ordered Pt2Ge0.5Si0.5 in Cmmm, no. 65 / r2SCAN / electronic density of states near the Fermi level (within about 0.4 eV) 0.251 states/eV per atom
ordered Sn0.25Ge0.75 in P3m1, no. 156, Sb replacing Sn (Sb_Sn), dopant: Sb, 11.1% / PBEsol (remark: doubtful) / electronic density of states near the Fermi level (within about 0.4 eV) 0.163 states/eV per atom
TiNbAlC in P-3m1, N substituting for C (next to 6 Nb), 12.5% N / r2SCAN / electronic density of states near the Fermi level (within about 0.4 eV) 0.329 states/eV per atom
Hf2V2GeSi in P4mm, Mo substituting for V, 1 in 8 / optB86b-vdW / electronic density of states near the Fermi level (within about 0.4 eV) 0.439 states/eV per atom
ordered Hf0.5Ti0.5C in R-3m, no. 166, Ta replacing Ti (Ta_Ti), on 1 of 7 sublattice sites / PBE / electronic density of states near the Fermi level (within about 0.4 eV) 0.164 states/eV per atom
NiAs-type CrTe in P6_3/mmc, no. 194 / LDA / electronic density of states near the Fermi level (within about 0.4 eV) 0.814 states/eV per atom / electron spin polarization in an energy window around E_F 17.12 % / maximum local spin moment 3.067 μ_B [experiment: ordered moment = 2.45 μB (NiAs type, for Cr)]
RhPb2 in I4/mcm, no. 140 / PBE / electronic density of states near the Fermi level (within about 0.4 eV) 0.600 states/eV per atom
Li2FeCl4 in Cmmm, neutral Cl-on-Li antisite, 28-atom cell / PBEsol / electronic density of states near the Fermi level (within about 0.4 eV) 0.388 states/eV per atom / electron spin polarization in an energy window around E_F -56.99 % / total spin moment per cell 17.69 μ_B / maximum local spin moment 3.608 μ_B